First-principles data

compound & space group & case & observed & method & result \\
\hline
Mg$_3$ZnO$_4$ & P3m1 & -1% axial strain in the [0001] direction & - & BLYP & calculated lowest direct bandgap 2.309 eV \\
GeAs$_2$Te$_4$ & R$\bar{3}$m & ε$_{biax}$ = +1.2% in the (0001) plane & - & DFT-HSE06 & calculated lowest direct bandgap 0.468 eV \\
GeBi$_2$Se$_4$ & R$\bar{3}$m & - & - & DFT-r2SCAN & calculated lowest direct bandgap 0.701 eV \\
SrAg2SiSSe3 & P1 & - & - & DFT-HSE06 & calculated lowest direct bandgap 1.750 eV; directional harmonic mean hole mass ⟨1/m$_h$*⟩⁻¹ 0.354 mₑ \\
Ru2Ge3 & P-4c2 & +3% biaxial strain in the (001) plane & unstrained Ru2Ge3 (tetragonal (high-temperature), P-4c2): band gap 0.34 eV (high-temperature phase, from resistivity, resistivity vs temperature) & N12-SX & calculated lowest direct bandgap 0.739 eV \\
BaMg$_2$O$_3$ & Immm & - & - & DSH & calculated lowest direct bandgap 6.296 eV \\
HfSi$_3$C$_4$ & P$\bar{4}$m2 & lattice fixed to that of TiSi$_3$C$_4$ & - & N12-SX & calculated lowest direct bandgap 1.551 eV \\
InAl$_4$Sb$_4$P & Cm & - & - & r2SCAN-L & calculated lowest direct bandgap 0.942 eV \\
MgZnPb$_2$Br$_8$ & C2/m & -4.5% axial strain in the [010] direction & - & r2SCAN+D3(BJ) & calculated lowest direct bandgap 3.159 eV \\
BaBe$_2$As$_2$ & I4/mmm & lattice fixed to that of BaBe$_2$P$_2$ & - & HSE12 & calculated lowest direct bandgap 0.773 eV \\
Hg$_2$Mg$_2$Se$_3$Te & P$\bar{4}$m2 & ε$_{biax}$ = +0.8% in the (100) plane & - & r2SCANh & calculated lowest direct bandgap 1.013 eV \\
CsRbHCl & R3m & ε$_{biax}$ = +0.8% in the (0001) plane & - & DFT-HSE06 & calculated lowest direct bandgap 4.504 eV; strain energy 0.271 meV atom⁻¹; average in-plane stress (tensile positive) 0.152 GPa \\
CsLiH$_2$ & R3m & - & - & optB88-vdW & calculated lowest direct bandgap 2.564 eV \\
CsNaSe & P4/nmm & - & - & B1WC & calculated lowest direct bandgap 3.124 eV \\
Ge$_5$STe$_4$ & R3m & - & - & DFT-r2SCAN & calculated lowest direct bandgap 1.198 eV \\
zinc-blende CdS & F-43m & +4.5% shear strain between [110] and [001] & unstrained CdS (sphalerite, F-43m): band gap 2.42 eV (298 K) & DFT-HSE06 & calculated lowest direct bandgap 1.802 eV \\
K$_2$MgGeTe$_4$ & I$\bar{4}$2m & - & - & DFT-HSE06 & calculated lowest direct bandgap 1.558 eV \\
Al5AsSb4 & I-4 & at 0.5 GPa & - & DFT-PBEsol & calculated lowest direct bandgap 1.520 eV \\
NiAs-type BaO & P63/mmc & -2% biaxial strain in the (11-20) plane & unstrained BaO (NaCl type, Fm-3m): smallest direct gap 3.98 eV (single crystal, 2 K, direct gap at X point) & GLLB-SC & calculated lowest direct bandgap 5.258 eV \\
Al2AsPSe6Te2 & P1 & on the lattice of Ga2AsPSe6Te2 & - & DFT-HSE06 & calculated lowest direct bandgap 1.349 eV \\
Mg$_2$CdZn$_3$Te$_6$ & P3m1 & - & - & mTASK & calculated lowest direct bandgap 2.575 eV \\
BeCd4SSe4 & Imm2 & - & - & DFT-HSE06 & calculated lowest direct bandgap 1.773 eV \\
BaCa$_3$Se$_4$ & P6$_3$/mmc & - & - & PBE0 & calculated lowest direct bandgap 4.185 eV \\
CuAgCdSnS2Te2 & C2 & - & - & HISS & calculated lowest direct bandgap 0.970 eV \\